At the vdW-DF2 level, a neutral iron vacancy (V_Fe) (next to 9 Fe, 2 Ni and 2 Pt) in Fe9PtNi2 [#123] (24-atom cell) shows an electronic DOS in a window of about ±0.4 eV centered on the Fermi energy of 1.174 states/eV per atom, a degree of spin polarisation around E_F of -30.47 %, a net spin magnetic moment per cell of 45.81 μ_B and a largest atomic spin magnetic moment of 2.591 μ_B.
According to DFT (PBEsol), La2Au3GaAl4 [#115] has an electronic DOS in a window of about ±0.4 eV centered on the Fermi energy of 0.455 states/eV per atom.
At the optB88-vdW level, Hf2ZrS4Te2 [#156] shows an electronic DOS in a window of about ±0.4 eV centered on the Fermi energy of 0.226 states/eV per atom.
According to DFT (r2SCAN), a neutral calcium antisite on the iridium site (Ca_Ir) in CaMg4Ir [#51] (24-atom cell) has an electronic DOS in a window of about ±0.4 eV centered on the Fermi energy of 0.539 states/eV per atom.
At the DFT (r2SCAN) level, Rh substituting for Nb (12-fold site) in Nb5Se4 [I4/m] (1 in 15) shows an electronic DOS in a window of about ±0.4 eV centered on the Fermi energy of 0.525 states/eV per atom.
At the DFT (PBEsol) level, Pd6Au5Ag [#10] shows an electronic DOS in a window of about ±0.4 eV centered on the Fermi energy of 0.837 states/eV per atom, a VRH shear modulus G of 50.00 GPa, an E_VRH of 137.6 GPa, a ν_H of 0.376, a longitudinal acoustic velocity (polycrystalline average) of 4.057 km s⁻¹ and a polycrystalline shear wave velocity of 1.808 km s⁻¹.
According to v2-sregTM, Hf4SiP [#124] has an electronic DOS in a window of about ±0.4 eV centered on the Fermi energy of 0.387 states/eV per atom.
According to hybrid DFT (HSE06), a neutral palladium vacancy (V_Pd) (11-fold site) in Pd5AgSn3 [#193] (36-atom cell) has an electronic DOS in a window of about ±0.4 eV centered on the Fermi energy of 0.278 states/eV per atom.
At the MGGAC level, Cr5B6 [Cmmm] shows an electronic DOS in a window of about ±0.4 eV centered on the Fermi energy of 0.602 states/eV per atom.
At the HSEsol level, Ti substituting for W in WMo5Al2 [P-4m2] (1 in 4) shows an electronic DOS in a window of about ±0.4 eV centered on the Fermi energy of 0.314 states/eV per atom.
At the r2SCAN+rVV10+SOC level, a neutral tantalum vacancy (V_Ta) in ordered Ta0.125Nb0.875 [#139] (32-atom cell) shows an electronic DOS in a window of about ±0.4 eV centered on the Fermi energy of 1.323 states/eV per atom.
According to DFT (PBEsol), a zirconium dopant on a hafnium site (Zr_Hf) (site 1 of 2) in Hf5TiN6 [#155] (1 in 20) has an electronic DOS in a window of about ±0.4 eV centered on the Fermi energy of 0.276 states/eV per atom.
At the r2SCAN+SOC level, a lead dopant on an aluminum site (Pb_Al) in Cu9GaAl2 [#123] (1 in 8) shows an electronic DOS in a window of about ±0.4 eV centered on the Fermi energy of 0.278 states/eV per atom.
At the DFT (PBEsol) level, a neutral nickel interstitial (Ni_i) in SrNi6P2 [#123] (36-atom cell) shows an electronic DOS in a window of about ±0.4 eV centered on the Fermi energy of 1.095 states/eV per atom, a degree of spin polarisation around E_F of -6.04 % and a largest atomic spin magnetic moment of 0.162 μ_B.
At the DFT (LDA) level, VW3B8 [P6/mmm] shows an electronic DOS in a window of about ±0.4 eV centered on the Fermi energy of 0.488 states/eV per atom.
At the hybrid DFT (HSE06) level, a ruthenium dopant on an iron site (Ru_Fe) in FePd3 [#194] (1 in 6) shows an electronic DOS in a window of about ±0.4 eV centered on the Fermi energy of 0.321 states/eV per atom, a degree of spin polarisation around E_F of -35.46 %, a net spin magnetic moment per cell of 25.21 μ_B and a largest atomic spin magnetic moment of 3.838 μ_B.
According to DFT (PBEsol), a tin dopant on a zinc site (Sn_Zn) in LaHg2Zn [#225] (1 in 8) has an electronic DOS in a window of about ±0.4 eV centered on the Fermi energy of 0.435 states/eV per atom.
At the DFT (PBEsol) level, Ni8Cu3 [#12] shows an electronic DOS in a window of about ±0.4 eV centered on the Fermi energy of 1.419 states/eV per atom, a degree of spin polarisation around E_F of -48.58 % and a largest atomic spin magnetic moment of 0.609 μ_B.
At the DFT (r2SCAN) level, a tin dopant on an indium site (Sn_In) in Ti2Ir2Co2ZnIn [#115] (1 in 4) shows an electronic DOS in a window of about ±0.4 eV centered on the Fermi energy of 0.390 states/eV per atom, a degree of spin polarisation around E_F of 38.54 %, a net spin magnetic moment per cell of 5.787 μ_B and a largest atomic spin magnetic moment of 1.283 μ_B.
At the hybrid DFT (HSE06) level, Zr4C3Si [P63/mmc] (remark: doubtful) shows an electronic DOS in a window of about ±0.4 eV centered on the Fermi energy of 0.173 states/eV per atom.
At the DFT (r2SCAN) level, a neutral platinum vacancy (V_Pt) (site 1 of 4) in Pt9AuCu2 [#123] (48-atom cell) shows an electronic DOS in a window of about ±0.4 eV centered on the Fermi energy of 0.833 states/eV per atom.
According to hybrid DFT (HSE06), Eu2MgZnAl6 [#21] has an electronic DOS in a window of about ±0.4 eV centered on the Fermi energy of 0.233 states/eV per atom, a degree of spin polarisation around E_F of 2.45 %, a VRH shear modulus G of 43.04 GPa, an E_VRH of 102.2 GPa, a frequency of the highest optical mode at Γ in the computed cell of 378.3 1/cm and a largest atomic spin magnetic moment of 6.985 μ_B.
According to DFT (LDA), Zr3NbS8 [#166] has an electronic DOS in a window of about ±0.4 eV centered on the Fermi energy of 0.336 states/eV per atom.
According to DFT (PBEsol), Np [P4/nmm] has an electronic DOS in a window of about ±0.4 eV centered on the Fermi energy of 2.492 states/eV per atom.
At the DFT (PBEsol) level, a neutral magnesium vacancy (V_Mg) (next to 6 Mg and 6 Sc) in Mg5Sc4 [#139] (27-atom cell) (remark: doubtful: the average over energy may be far from the value at the Fermi level itself, and can even change the other way) shows an electronic DOS in a window of about ±0.4 eV centered on the Fermi energy of 1.073 states/eV per atom.
At the HISS level, a neutral antimony vacancy (V_Sb) in Ge2SbS3 [#2] (36-atom cell) shows an electronic DOS in a window of about ±0.4 eV centered on the Fermi energy of 0.160 states/eV per atom.
According to DFT (PBEsol), Pt3CuAl8 [#12] has an electronic DOS in a window of about ±0.4 eV centered on the Fermi energy of 0.368 states/eV per atom.
At the DFT (r2SCAN) level, Cr3PdN [#221] (remark: not the ground state; doubtful) shows an electronic DOS in a window of about ±0.4 eV centered on the Fermi energy of 1.249 states/eV per atom.
At the DFT (r2SCAN) level, a copper dopant on an iridium site (Cu_Ir) in Mo3Ir [#223] (1 in 8) shows an electronic DOS in a window of about ±0.4 eV centered on the Fermi energy of 0.982 states/eV per atom.
According to OFR2, α-Cr has an electronic DOS in a window of about ±0.4 eV centered on the Fermi energy of 0.725 states/eV per atom.
At the vdW-DF3-opt1 level, a calcium dopant on a palladium site (Ca_Pd) in delafossite PdCoO2 [#166] (1 in 7) shows an electronic DOS in a window of about ±0.4 eV centered on the Fermi energy of 0.432 states/eV per atom.
According to BEEF-vdW, Zr2Co2Al [#71] has an electronic DOS in a window of about ±0.4 eV centered on the Fermi energy of 0.927 states/eV per atom.